According to DD-PBE0 on HSE06 geometries, Na_{Mg}-Na_{Mg} in rock-salt MgO (charge -1, spin 1/2, about C2v symmetry, nucleus: Mg with 6 O at 2.03 to 2.12 Å, 2.05 Å from the atom with the most spin, mean of 2 alike) (remark: HSE06, which gave the structure, may spread the hole too far; the isotropic part lacks core polarization) has an isotropic ²⁵Mg hyperfine coupling a of 5.08 MHz and an axial ²⁵Mg hyperfine coupling b (A∥ = a + 2b) of -0.59 MHz.